Simulation summary

Q: What does DFT-r2SCAN give for a defect pair of a C-for-Si substitution and a P-for-Si substitution in low quartz (silicon dioxide) (ground-state configuration in each charge state) (remark: not checked against measurements)?
A: The ΔV<sub>rel</sub> (q = +1, E<sub>F</sub> = E<sub>V</sub>) is -23.2 Å^3, the relaxation volume at charge +1, Fermi level at the bottom of the conduction band is -8.3 Å^3, the gradient of formation energy against tensile biaxial strain, (001) plane, charge +1, p-type limit (E<sub>F</sub> at VBM) is 108 meV/%, the dE_f/dε for uniaxial stress ∥ [100] (ε > 0 in tension, q = +1, E<sub>F</sub> = E<sub>VBM</sub>, min. over orientations) is 32 meV/% and the strain coefficient of the formation energy (tension positive) for uniaxial loading along [100] with free lateral relaxation, most positive over orientations, charge +1, Fermi level at E<sub>V</sub> is 67 meV/%.

Q: What does scalar-relativistic r²SCAN give for an isolated neutral K–La atom pair (lowest-energy electronic solution found, vs. two non-interacting atoms) (remark: not checked against measurements)?
A: The pair potential V(r) at r = 0.25 Å is 10888.3 eV, the pair potential V(r) at r = 0.3 Å is 7017.3 eV, the pair potential V(r) at r = 0.35 Å is 4732.6 eV, the pair potential V(r) at r = 0.4 Å is 3330.7 eV, the pair potential V(r) at r = 0.45 Å is 2429.3 eV and the pair potential V(r) at r = 0.5 Å is 1807.7 eV.

Q: What does DFT-HSE06 give for polar orthorhombic Hf<sub>0.5</sub>Zr<sub>0.5</sub>O<sub>2</sub> (space group Pca2_1) with 3.12% of the cations replaced by Ge and 3.12% by Ti (zero stress, single Hf<sub>15</sub>Zr<sub>15</sub>GeTiO<sub>64</sub> SQS, single domain, axis 1 ∥ long axis, axis 3 ∥ P (fluorite reference)) (remark: not checked against measurements)?
A: The C<sub>11</sub> is 277 GPa, the C<sub>22</sub> is 389 GPa, the C<sub>33</sub> is 392 GPa, the C<sub>23</sub> is 125 GPa, the C<sub>13</sub> is 73 GPa and the C<sub>12</sub> is 103 GPa.

Q: What does harmonic transition-state theory on r²SCAN+rVV10//rev-vdW-DF2 give for Ta(CH<sub>3</sub>C(CH<sub>2</sub>)CH<sub>3</sub>)I4* dissociation to TaI<sub>4</sub>* and CH<sub>3</sub>C(CH<sub>2</sub>)CH<sub>3</sub>* on Al-terminated Al<sub>3</sub>Ta(110) (remark: the same calculation in rev-vdW-DF2 missed its lab check on barriers; close to its periodic image, so may depend on the cell's size)?
A: The log10 k<sub>fwd</sub> (s⁻¹) at 200 °C is 8.4, the log10 k<sub>fwd</sub> (s⁻¹) at 300 °C is 9.2, the log10 k<sub>fwd</sub> (s⁻¹) at 400 °C is 9.7 and the common logarithm of the rate constant of the back reaction in s⁻¹ per site, at 300 °C and unit coverages is -1.0.

Task: estimate the DFT-PBEsol result for the band of the O-H stretch of OH bonded to Hf (one mode per cell) at the reacting site after the step Mo(CO)6 → Mo(CO)5* + CO on hydroxylated monoclinic HfO2(-111), with 2.3 terminal OH and 2.3 bridging OH per nm² (1.3 nm² cell) (remark: not checked against measurements; the product may have lower forms).
Answer: absolute IR intensity A per cell (E-field perpendicular to the surface) 7.6 km/mol

Task: estimate the HSE06//r²SCAN+rVV10 result for H-covered InP(110) at a coverage of 10.9 H atoms/nm², starting from the clean surface (cell area 1.47 nm²) (remark: a rebuilt layer, which a real surface needn't reach; r2SCAN+rVV10 missed its lab check on level shifts).
Answer: E<sub>VBM</sub> − E<sub>vac</sub> for the upper half of the slab -6.10 eV and E<sub>CBM</sub> − E<sub>vac</sub> for the slab's top half -3.32 eV

Q: What does DFT (LDA) give for LaAlO<sub>3</sub> with the perovskite structure (epitaxial (001) film, -3% in-plane biaxial strain, I4/mcm symmetry, axes a<sub>pc</sub> ≤ b<sub>pc</sub>) (remark: the same calculation in PBEsol on the r2SCAN+rVV10 structure missed its lab check)?
A: The high-frequency dielectric constant along a is 4.68, the high-frequency relative permittivity ε<sub>∞</sub> in the b direction is 4.68 and the clamped-ion dielectric constant in the c direction is 4.91.

Q: What does r²SCAN ΔSCF give for an O atom (neighbours Ga at 1.81 Å (which has 4 O), Zn at 1.88 Å (4 O), In at 2.10 Å (5 O); 3.72 Å from the defect) at an O vacancy holding one H (charge -1; as H on metal; the missing O was bonded to 2 In and 1 Zn; nearest metals Zn at 1.4 Å, Ga at 1.5 Å, In at 2.4 Å, Zn at 2.9 Å and Zn at 3.5 Å) in amorphous InGaZnO<sub>4</sub> generated with a cooling rate of 3 K/ps (remark: not checked against measurements; a learned potential made the glass; metals trap two of the electrons, and in HSE06 such forms are almost never as stable as charge +1; without the cell's charged background, about 0.2 eV higher per unit of positive charge)?
A: The O 1s BE shift vs. mean O BE of the defect-free film is -0.57 eV.

Q: What does transition-state theory on rev-vdW-DF2//r²SCAN+rVV10 give for B2H6 adsorbed on dimerized (100) face of Si<sub>0.5</sub>Ge<sub>0.5</sub> (2×1 reconstruction, every dimer atom singly Cl-terminated) (cell footprint 1.22 nm², gas pressure set to 10 Pa) (remark: not checked against measurements; one random arrangement of the alloy)?
A: The log₁₀ of the equilibrium fractional surface coverage of the undissociated molecule at 250 °C, reactions excluded is -8.8.

Task: estimate the PBEsol ΔSCF on r²SCAN+rVV10 geometries result for a C atom (in C4H12NSi; bonded to 3 H and Si; one of 2 alike) of the adsorbed product of the step SiMe2(NMe2)2 → SiMe2(NMe2)* + NMe2* on bare TiN(100) (coverage 0.86 per nm²) (remark: not checked against measurements; the product may have lower forms; the hole is probably overscreened in this small cell).
Answer: work-function-corrected C 1s BE shift (adsorbate-free surface Φ added) relative to C bonded to 3 H and Si in gas-phase Me2Si(NMe2)2 -2.04 eV

Q: What does RPBE//rev-vdW-DF2 give for the (101) surface of HfSi (Pnma) (outer planes as cut: Si/Hf/Hf/Hf at depths of 0.0/0.1/1.1/1.5 Å, axes: 6.9 × 3.8 × 5.2 Å) (remark: not checked against measurements)?
A: The surface energy per unit area (at mid-range chemical potentials) is 2.3 J m⁻².

Task: estimate the PBE0-D3(BJ)/SMD//B3LYP-D4 with no outer waters result for the aqueous conversion of [Mn(C2H4NO2)(H2O)4]⁺ (octahedral, sextet, ligand bound by 1 amine N and 1 carboxyl O) to [Mn(C2H4NO2)(H2O)5]⁺ (capped trigonal prismatic, sextet, ligand bound by 1 amine N and 1 carboxyl O) (balanced by liquid water; ligand, in any protonation state: glycinate) (remark: not checked against measurements).
Answer: standard Gibbs energy change at 25 °C 22.6 kJ mol⁻¹

Task: estimate the harmonic transition-state theory on r²SCAN+rVV10//rev-vdW-DF2 result for the reaction cyclo[C(CH2CH3)CH2CH2CH2CH]* → cyclo[C(CH2CH3)CH2CH2CHCH]* + H* on Co(0001) (remark: the same calculation in rev-vdW-DF2 missed its lab check on barriers).
Answer: log10 k<sub>fwd</sub> (s⁻¹) at 200 °C 8.8, log10 k<sub>fwd</sub> (s⁻¹) at 300 °C 9.5, log10 k<sub>fwd</sub> (s⁻¹) at 400 °C 10.1, common logarithm of the rate constant of the back reaction in s⁻¹ per site, at 300 °C and unit coverages 7.6 and log10 of the reactive sticking probability at 300 °C 0.0

Q: What does HSE06 + one-dimensional multiphonon theory give for substitutional Mg in silicon (Si) (M<sub>tot</sub> = 2 μ_B at q = 0, M<sub>tot</sub> = 1 μ_B at q = -1) (remark: the spin is unsure; the carrier changes its orbital on the way; from an extrapolated curve; other routes probably dominate; such values missed their lab check badly, and real capture can be far faster)?
A: The direct NMP hole capture cross section, 300 K, charge state -1 is 4.9e-17 cm², the direct NMP hole capture cross section, 150 K, charge state -1 is 9e-18 cm², the direct NMP hole capture cross section, 450 K, charge state -1 is 1.9e-16 cm², the direct multiphonon hole capture coefficient at room temperature for the defect in charge state -1 is 7.6e-10 cm³/s and the local Arrhenius activation energy of the cross-section for capturing a hole at charge -1, near 300 K is 0.08 eV.

Q: What does r²SCAN+rVV10 give for an unsupported (210) nanosheet of 19 cation layers taken from cubic rock-salt MgO (Fm-3m) (adsorbate-free) (remark: this method missed its lab check)?
A: The interlayer relaxation between cation layers 1 and 2 relative to the bulk (numbered from the surface, averaged over both faces) is 2.1 %, the interlayer relaxation between cation layers 2 and 3 relative to the bulk (numbered from the surface, averaged over both faces) is -21.9 %, the interlayer relaxation between cation layers 3 and 4 relative to the bulk (numbered from the surface, averaged over both faces) is 15.8 %, the interlayer relaxation between cation layers 4 and 5 relative to the bulk (numbered from the surface, averaged over both faces) is -2.9 %, the interlayer relaxation between cation layers 5 and 6 relative to the bulk (numbered from the surface, averaged over both faces) is -0.7 % and the interlayer relaxation between cation layers 6 and 7 relative to the bulk (numbered from the surface, averaged over both faces) is 0.7 %.

Task: estimate the scalar-relativistic r²SCAN result for an isolated pair of neutral Sc and In atoms (lowest electronic state found, spin-unrestricted).
Answer: ⟨S^2⟩ at 0.3 Å separation 0.00, ⟨S^2⟩ at 0.35 Å separation 2.00, ⟨S^2⟩ at 0.4 Å separation 2.01, ⟨S^2⟩ at 0.45 Å separation 2.01, ⟨S^2⟩ at 0.5 Å separation 2.01 and ⟨S^2⟩ at 0.6 Å separation 6.01

Q: What does RPBE//r²SCAN+rVV10 give for a full inhibitor layer of methoxytrimethylsilane (bound by SiMe3(OMe) → SiC4H11O* + ½ H2) on clean (110) facet of W (1.48 nm² supercell, coverage of 2.7 molecules/nm²) (remark: r2SCAN+rVV10 missed its lab check on layers' densities and losses; a molecule has in effect broken)?
A: The mean energy of reaction per molecule is 0.72 eV and the reaction energy for re-adsorption of the most weakly bound molecule is 1.03 eV.

Task: estimate the rev-vdW-DF2 result for the formation of SiOC(CH<sub>3</sub>)(CHC(CH<sub>3</sub>)(O))* and H* from SiHOC(CH<sub>3</sub>)(CHC(CH<sub>3</sub>)(O))* on the IrSi(011) surface terminated by Si atoms (axes chosen so that b < a < c) (remark: not checked against measurements).
Answer: energy change of the surface reaction, each species adsorbed on its own 0.48 eV

Q: What does r²SCAN+rVV10 give for an isolated slab with 5 metal-atom layers built from bulk ferroelectric Pca21 Hf<sub>0.5</sub>Zr<sub>0.5</sub>O<sub>2</sub> in the (111) orientation (polar axis along c, alternating Hf and Zr planes, 2 OH⁻ adsorbed on the positive surface and 2 H⁺ on the negative surface per 45 Å² cell) (remark: not checked against measurements; it may have no barrier to the lower form; only metastable)?
A: The bulk-referenced out-of-plane strain between cation planes 1 and 2 (labeled from the face with positive bound polarization charge) is -0.7 %, the bulk-referenced out-of-plane strain between cation planes 2 and 3 (labeled from the face with positive bound polarization charge) is -2.5 %, the bulk-referenced out-of-plane strain between cation planes 3 and 4 (labeled from the face with positive bound polarization charge) is -2.2 % and the bulk-referenced out-of-plane strain between cation planes 4 and 5 (labeled from the face with positive bound polarization charge) is -0.3 %.

Q: What does CCSD(T)//ωB97X-D3(BJ) give for the vapor-phase ligand metathesis of NbCl<sub>5</sub> with Al(CH<sub>3</sub>)<sub>3</sub> giving Nb(CH<sub>3</sub>)Cl<sub>4</sub> and Al(CH<sub>3</sub>)<sub>2</sub>Cl (remark: not checked against measurements)?
A: The enthalpy of reaction at 298 K is -56.1 kJ mol⁻¹.

Q: What does DFT-HSE06 give for Mn on Ga's site in beta-Ga2O3 (C2/m) (charge +1, spin 3/2, on the Ga site with 6 O at a mean 2.00 Å, about Cs symmetry, nucleus: Ga with 4 O at 1.82 to 1.89 Å, 3.31 Å from the atom with the most spin) (remark: the isotropic part lacks core polarization)?
A: The Fermi contact term for ⁶⁹Ga is 7.00 MHz and the Ga-69 dipolar hyperfine constant A<sub>dip</sub> (A∥ = A<sub>iso</sub> + 2A_dip) is 0.87 MHz.

Q: What does transition-state theory on ωB97M-V//PBE0-D3(BJ) give for the gas-phase reaction HfCp2(NMe2)2 → HfCp2H(NMe2) + MeN=CH2 (remark: not checked against measurements)?
A: The log10[k∞(200 °C)/s⁻¹] is -11.2, the log10[k∞(300 °C)/s⁻¹] is -7.0 and the log10[k∞(400 °C)/s⁻¹] is -4.0.

Task: estimate the HSE06 on r²SCAN geometries result for an extra Ga atom in fluorosilicate glass (SiOF) with 7% F (charge 0, mean over cells' lowest sites) (remark: not checked against measurements; the glass is a bond-switching model).
Answer: solution energy relative to an isolated Ga atom 0.00 eV

Task: estimate the PBE0-D3(BJ)/SMD//B3LYP-D4 result for the aqueous cleavage of the Si-N bond of Si(NHSiH3)2F-NHSiH3 (a cluster model of silicon nitride) by H2O2 (keeping its O-O bond) (3 additional explicit H₂O, etchant at 1 mol L⁻¹, associative reaction path) (remark: this method missed its lab check; ωB97M-V's Si-N barriers are far below those from measured etch rates).
Answer: overall free-energy barrier ΔG‡ (25 °C, largest climb from the reactants or any earlier minimum) 66.6 kJ mol⁻¹ and log10 of the reaction rate per bond in 1/s from the Eyring equation at 25 °C with 1 M etchant 1.1